Calculated properties

La3Au3Sb4 [I-43d], Hg at the Au position, 1 in 12
functional: DFT-r2SCAN
remark: doubtful
substitutional energy: 1.25 eV

CaHfCu4Al2 [P-6m2], W at the Hf position, 1 in 4
functional: PET-OMat-S (machine-learned potential)
substitutional energy: 2.12 eV